harmonic transition-state theory on rev-vdW-DF2 gives SiHCl3* → SiCl3* + H* on Si-terminated tetragonal WSi2(112) with 14.5 preadsorbed Si atoms/nm² (periodic surface cell of 1.24 square nanometres) (remark: this method missed its lab check on clean surfaces' barriers; an adsorbed state may be short-lived; the search may have missed a lower arrangement of the layer) a decadic logarithm of the forward rate coefficient in s⁻¹ at 200 °C of 7.6, a decadic logarithm of the forward rate coefficient in s⁻¹ at 300 °C of 8.4 and a decadic logarithm of the forward rate coefficient in s⁻¹ at 400 °C of 8.9.
r2SCAN predicts that interstitial Ni diffusion in cubic calcium difluoride (path: the lowest for long-range travel, charge +2) (remark: a rival form or path lies close; the supercell may bias an open shell's anisotropy; not checked against measurements) has a dE_m/dε for in-plane biaxial strain, (001) plane (ε > 0 in tension, min. over orientations) of -125 meV/%, a biaxial strain sensitivity of the activation energy for migration, (001) plane, tension positive, signed maximum over orientations of -54 meV/%, a (∂Em/∂ε)_min over orientations, uniaxial stress along [110], tension positive of -118 meV/% and a (∂Em/∂ε)_max over orientations, uniaxial stress along [110], tension positive of 51 meV/%.
ωB97X-D3(BJ) predicts that the formation of RuHCl(PF3)4 from Ru(PF3)4 and HCl by gas-phase oxidative addition has an activation entropy ΔS‡ at 298 K and 1 bar for the singlet pathway from isolated reactants of -148.8 J/(mol K) and a ZPE contribution to ΔH‡ relative to the separated reactants on the singlet surface of -1.1 kJ mol⁻¹.
TASK on r²SCAN+rVV10 geometries gives (001)-oriented polar orthorhombic Hf0.5Zr0.5O2 (space group Pca2_1) between short-circuited oxygen-terminated RuO2(100) electrodes (8 cation planes thick, ordered alloy, rutile RuO2 strained to fit the film, abrupt single-domain model, polarization counted from cubic fluorite, with 1 O added for each outermost cation at its top interface, polarized toward the top interface) (remark: not checked against measurements; carriers spilled into the film in r2SCAN+rVV10, so barriers and fields reflect a pinned band edge, not the interface) an internal electric field along the film normal (positive along the polarization) of 9.3 MV/cm.